Calculated properties

* CaYGaSi (Amm2): PET-MAD-S 1.6 (machine-learned potential) (remark: without LO-TO splitting) highest Γ-point phonon frequency 278 cm^-1
* Ba2SrCdS4 (barium strontium cadmium sulfide) (#10): MACE-MPA-0 (machine-learned potential) (remark: without LO-TO splitting) highest Γ-point phonon frequency 241 cm^-1